[DFT-r2SCAN] Ca5Au2Tl4 (space group Pbam, no. 55), (401) surface: specific surface energy = 0.69 J m⁻²
[r2SCAN+rVV10] Zn9In14Te6Se24 (space group C2, no. 5), (130) surface: specific surface energy = 0.47 J m⁻²
[r2SCAN+rVV10] Ag2CdGeTeSe3 (space group Cm), (001) surface (remark: may be polar): specific surface energy = 0.83 J m⁻²
[r2SCAN+rVV10] YAl3C3 (space group Pnma, no. 62), (111) surface: specific surface energy = 2.03 J m⁻²
[DFT-r2SCAN] LaAuAl3 (space group I4mm, no. 107), (103) surface: specific surface energy = 1.37 J m⁻²
[DFT-r2SCAN] Bi2MoO6 (space group Aea2, no. 41), (111) surface: specific surface energy = 0.58 J m⁻²
[DFT-PBEsol] CaScHf3N5 (space group C2/m), (11-2) surface: specific surface energy = 1.38 J m⁻²
[r2SCAN+rVV10] Rb2CeS3 (space group C2/m, no. 12), (10-1) surface: specific surface energy = 0.39 J m⁻²
[DFT-r2SCAN] ScIn3O6 (space group R3), (10-17) surface: specific surface energy = 1.52 J m⁻²
[DFT-r2SCAN] Lu2GeO5 (space group Pnnm), (120) surface: specific surface energy = 1.11 J m⁻²
[DFT-r2SCAN] LaPd4Al (space group P4/mmm, no. 123), (100) surface: specific surface energy = 1.41 J m⁻²
[DFT-r2SCAN] Li2BiSbO6 (space group P2221, no. 17), (100) surface: specific surface energy = 0.78 J m⁻²
[DFT-r2SCAN] Mg2GeO4 (space group P4122, no. 91), (210) surface: specific surface energy = 1.51 J m⁻²
[r2SCAN+rVV10] Mn6Ti8O25 (space group Pm-3m, no. 221), (100) surface: specific surface energy = 1.21 J m⁻²
[DFT-r2SCAN] ScNbFeAl3 (space group P-3m1, no. 164), (10-10) surface: specific surface energy = 1.66 J m⁻²
[r2SCAN+rVV10] GdSc22CrTe12Se24 (space group Pmm2, no. 25), (010) surface: specific surface energy = 0.51 J m⁻²
[DFT-r2SCAN] Sc2TaC2 (space group P-3m1, no. 164), (0001) surface: specific surface energy = 1.30 J m⁻²
[DFT-r2SCAN] EuBi11O11(SO3)6F (space group P1), (10-1) surface: specific surface energy = 0.31 J m⁻²
[DFT-r2SCAN] LuInZr2N2 (space group P63/mmc, no. 194), (10-12) surface: specific surface energy = 1.64 J m⁻²
[DFT-r2SCAN] IrSb (space group P63/mmc, no. 194), (20-21) surface: specific surface energy = 1.04 J m⁻²
[DFT-r2SCAN] Ta35WN18 (space group P1), (01-1) surface: specific surface energy = 2.80 J m⁻²
[r2SCAN+rVV10] Al3SbTe6 (space group P-31c, no. 163), (10-10) surface (remark: may be polar): specific surface energy = 0.25 J m⁻²
[r2SCAN+rVV10] Cs2GeCl4 (space group C2/m, no. 12), (001) surface: specific surface energy = 0.22 J m⁻²
[r2SCAN+rVV10] As2Se2S (space group C2/m), (40-1) surface: specific surface energy = 0.27 J m⁻²
[DFT-r2SCAN] TiPdPt2 (space group P4/mmm, no. 123), (212) surface: specific surface energy = 2.10 J m⁻²
[DFT-r2SCAN] ordered Sn0.25Ge0.75 (space group P-4m2, no. 115), (101) surface: specific surface energy = 0.93 J m⁻²
[r2SCAN+rVV10] MgAlSbSe (space group R3m), (11-20) surface: specific surface energy = 0.67 J m⁻²
[DFT-r2SCAN] Li3Ca2PN4 (space group P21/m, no. 11), (011) surface: specific surface energy = 1.12 J m⁻²
[r2SCAN+rVV10] Er3NiRhSi4 (space group P-6), (10-11) surface, no spin: specific surface energy = 1.78 J m⁻²
[r2SCAN+rVV10] BaUO4 (space group Pbcm, no. 57), (010) surface: specific surface energy = 1.04 J m⁻²
[DFT-r2SCAN] PdGa5Al3O14 (space group P1, no. 1), (01-1) surface: specific surface energy = 1.14 J m⁻²
[DFT-r2SCAN] TiMnSi2 (space group Pbam), (001) surface: specific surface energy = 1.97 J m⁻²